DFT results

compound	space group	system	theory	remark	highest phonon wavenumber at q = 0 (without LO–TO splitting) [1/cm]
PdCa4S6	#167	-	SevenNet-l3i5+D3(BJ) (machine-learned potential)	without LO-TO splitting	292
GaCuInF6	#149	-	PET-MAD-S 1.6 (machine-learned potential)	without LO-TO splitting	484
ZnLiRbTe2	#119	-	r2SCAN	without LO-TO splitting	337
InNi2AuSb	#156	-	PET-OMat-S (machine-learned potential)	without LO-TO splitting	216
MnMgBr6	#149	-	WC	without LO-TO splitting	254
Na2Te5	C2/m	-	PET-MAD-S 1.6 (machine-learned potential)	without LO-TO splitting	162
C16H6F4N2O2	#14	-	rVV10	without LO-TO splitting	3327
HfFe2	Fd-3m	on the lattice of HfMo2	PBEsol	without LO-TO splitting	203
UPt4Au	F-43m	-	PET-OMat-S (machine-learned potential)	without LO-TO splitting	256
AlScMg4O7	#194	-	rigid-ion Morse (force field)	without LO-TO splitting	796
CoRuNb	#194	-	HSE12	without LO-TO splitting	275
Sc3CuO	P4/mbm	-	MACE-MPA-0 (machine-learned potential)	without LO-TO splitting	379